Simulation summary

At the r²SCAN+rVV10 level, monoclinic Tl2ZrTe3 in C2/m shows a shear elastic modulus of 19 GPa and an elastic modulus (E) of 48 GPa.